Calculations on an In atom (bonded to 5 O at 2.05 to 2.20 Å) in a-InGaZnO (In:Ga:Zn = 1:1:2) (quenched, defect-free, sample ID 1) with r²SCAN with semicore states (remark: such values missed their lab check, which had only other elements; a learned potential made the glass) yield a ¹¹⁵In C_Q of 110 MHz. Calculations on the polar Pca2₁ phase of ZrO₂ with 12.5 cat.% Sc and F on 6.25% of anion sites (fully relaxed, one Zr₂₈Sc₄O₆₀F₄ SQS, uniform switching through the tetragonal P4_2/nmc structure) with PBEsol (remark: not checked against measurements) yield a transition-state energy for polarization switching, relative to the initial polar state of 48.8 meV per formula unit, an energy difference between the reversed and initial states at fixed dopant positions of 5.9 meV per formula unit and a half the switched polarization along c of 49.5 μC/cm2. With HSE06, we obtain for Cr replacing Zr in m-zirconium(IV) oxide (N↑ − N↓ equivalent to 0 μB at q = +2 and 1 μB at q = +1) (remark: the same atoms are lower as another defect; the spin is unsure; the host itself traps this carrier about as well) a double donor level (2+/+) above Ev of 0.47 eV and a double donor level (2+/+) below Ec of 4.82 eV. Calculations on tetragonal (P42/nmc) ZrO2 with Sr on 3.12% of the cation sites and Ta on 6.25% of the cation sites (stress-free, one quasi-random Zr29Ta2SrO64 cell) with r²SCAN+rVV10 yield an effective coordination number of O of 3.2 and a mean interatomic distance from O to its bonded neighbors of 2.143 Å. Calculations on the (101) surface of Al3Ta [I4/mmm] (outer planes as cut: Al/Ta/Al/Al at depths of 0.0/0.9/1.8/2.6 Å, axes: 3.8 × 3.8 × 8.6 Å) with r²SCAN+rVV10//rev-vdW-DF2 (remark: not checked against measurements) yield a surface energy σ (at mid-range chemical potentials) of 2.79 J/m². Calculations on wurtzite AlN with Mg on 4.17% of the cation sites and Ti on 4.17% of the cation sites (stress-free, one quasi-random Al44Mg2Ti2N48 cell, lowest unconstrained path found for polarization reversal in 48 formula units) with r²SCAN+rVV10 (remark: not checked against measurements) yield a transition-state energy for polarization switching, relative to the initial polar state of 88.2 meV per formula unit. Calculations on the Ge–Na complex (Ge_Si–Naᵢ) in quartz (silicon(IV) oxide) [P3₂21, trigonal] (charge +1, atom: Ge with 4 O at 1.73 to 1.76 Å, part of the defect) with r2SCAN yield a net Bader charge on Ge in the ground state of 2.57 e. With r2SCAN, we obtain for an O atom (bonded to 3 In; 2.89 Å from the defect) at an O vacancy (charge +2; the missing O was bonded to 3 In and 1 Ga; nearest metals Ga at 2.1 Å, In at 2.3 Å, In at 2.6 Å, In at 2.6 Å and Ga at 3.3 Å) in amorphous InGaZnO4 of low density (5.53 g/cm³) (remark: such values missed their lab check; a learned potential made the glass; includes a lasting rearrangement of the glass) a ¹⁷O quadrupole coupling constant (C_Q) of 2.73 MHz and a quadrupole asymmetry parameter η of 0.14. Calculations on a RhAl(001)/BaTiO₃(001)/RhAl(001) capacitor (P4mm film, Rh-terminated electrodes) under short-circuit boundary conditions (16 cation planes thick, ending in TiO2 below and BaO above, CsCl-type RhAl strained to fit the film, abrupt single-domain model, polarized toward the top interface, at the interface that the polarization points away from) with r²SCAN+rVV10 (remark: not checked against measurements; the electrode is strained by up to 5.7%) yield a distance between the film's outermost cation plane and the first electrode plane of 2.19 Å, a buckling Δz of the first electrode plane of 0.01 Å, a Q_Bader/A of the electrode's nearer half of 1.70 e/nm², a Bader atomic charge averaged over the film's outermost O atoms of -1.19 e and a maximum protrusion of film oxygen beyond the film's outermost cations of 0.11 Å. Calculations on the reaction OH(surface) + 1/2 Br2(g) → Br(surface) + 1/2 O2(g) + 1/2 H2(g) on rearranged model of amorphous Al₂O₃ with OH termination in which bromine replaces 1.8 OH groups per square nanometer (simulation cell with a 1.11 nm² cross-section parallel to the surface) with RPBE//r²SCAN+rVV10 (remark: not checked against measurements; a rebuilt layer, which a real surface needn't reach; one patch of a glass that a learned potential made) yield a mean reaction energy between zero coverage and this coverage of 1.88 eV. Calculations on scission of surface-bound SiCl₃CH₃ into surface-bound CH₃ and SiCl₃ on Ir(111) with RPBE//rev-vdW-DF2 (remark: not checked against measurements) yield an energy change of the surface reaction, each species adsorbed on its own of -0.66 eV. Calculations on the gas-phase reaction Al(EtCp)(CH3)2 → Al(cyclo[C(CH2CH2)CHCHCHCH])(CH3) + CH4 with PBE0-D3(BJ) (remark: not checked against measurements) yield a molar reaction enthalpy at 298 K of 61.7 kJ/mol and a ΔS_rxn (298 K, 1 bar) of 114 J/(mol K).